Calculated properties

formula; theory; result
one iridium atom adsorbed on a 1T-phase PtSe2 monolayer; r2SCAN+rVV10; "d_min(adatom–Se) at the saddle point of the lowest-energy hopping path 2.31 Å; vertical distance above the clean surface's outermost atom at the saddle of the minimum-barrier hop 1.55 Å; net Bader charge at the saddle point of the lowest-energy hopping path -0.05 e; abs(μ_spin) on the adatom (Hirshfeld, easiest-hop saddle) 0.51 μB"
single Mg adatom on monolayer WSe2; r2SCAN+rVV10; "shortest distance to an Se atom at the most stable adsorption site 3.10 Å; zad − z_top(clean) at the lowest-energy site 2.45 Å; Bader partial charge at the energetically preferred site 0.47 e; adatom spin moment magnitude (Hirshfeld) at the preferred adsorption site 0.00 μB"